Calculated properties

4H-SiC, Ru at an interstitial site, 4H polytype, charge -1, spin 1/2, about C1 symmetry, nucleus: Si with 4 C at 1.86 to 2.00 Å and 1 Ru at 2.29 Å, 2.29 Å from the atom with the most spin; DD-PBE0 on HSE06 geometries (remark: the isotropic part lacks core polarization); Si-29 contact hyperfine constant 12.3 MHz; ²⁹Si anisotropic HFCC A_aniso (A∥ = A_iso + 2A_aniso) -0.51 MHz